K$_{4}$I$_{3}$Cl (space group Pm$\bar{3}$m, #221) by GGA-PBE (remark: doubtful: the cell and its end members may not have kept one structure) => excess enthalpy over a mechanical mixture of Fm$\bar{3}$m KCl and Fm$\bar{3}$m KI 31.55 meV atom⁻¹